Computed values

According to r²SCAN on r²SCAN+rVV10 geometries, a Hf atom (bonded to 4 Cl, and to 2 O of the surface) of intact adsorbed HfCl4 on bare, unpassivated (001) surface of the monoclinic polymorph of HfO<sub>2</sub> (adsorption density 0.95 nm⁻²) (remark: the surface is metastable, as it has a lower form; partly dissociated, with a bond stretched by over 18%; a bond of the surface opens) has a ground-state q<sub>Bader</sub>(Hf) of 2.47 e, a Hf Bader charge (core-hole state, incl. hole charge) of 2.52 e and an increase in the adsorbate's Bader electron population with the core hole (an overestimate of the charge transfer) of 0.42.